| Crystal | Theory | Remark | 0 K thermochemical limit for the reaction [eV] |
|---|---|---|---|
| the gas-phase ion-pair formation e⁻ + AlBr3(NHMe2) → AlBr3⁻ + HNMe2⁺ + e⁻ | B2GP-PLYP-D3(BJ)//ωB97X-D3(BJ) | not checked against measurements | 8.54 |
| gas-phase dissociative ionization e⁻ + InEt2Cl → InEt2 + Cl⁺ + 2 e⁻ | CCSD(T)//ωB97X-D3(BJ) | not checked against measurements | 17.25 |